First-principles data

According to r2SCAN meta-GGA, PdRhZnZr (F-43m) has a number of electrons in occupied 3d states per Zn atom of 10 and an occupied Zn 3d band centre relative to EF of -7.33 eV.
At the r2SCAN meta-GGA level, Al3Ba2Ga5 (Ibam) shows a number of electrons in occupied 3p states per Al atom of 2.2 and an occupied Al 3p band centre relative to EF of -3.28 eV.
According to r2SCAN meta-GGA, SrNiGe2Si (I4mm) has a number of electrons in occupied 3p states per Si atom of 3.0 and an occupied Si 3p band centre relative to EF of -3.29 eV.
According to r2SCAN+U, Co2(PO4)(OH) (Pnnm) has a number of electrons in occupied 3d states per Co atom of 7.2, a centre of gravity of the occupied Co 3d states with respect to the top of the valence band of -2.60 eV, a number of electrons in occupied 1s states per H atom of 0.3, a centre of gravity of the occupied H 1s states with respect to the top of the valence band of -6.62 eV, a number of electrons in occupied 3p states per P atom of 1.0 and a centre of gravity of the occupied P 3p states with respect to the top of the valence band of -6.29 eV.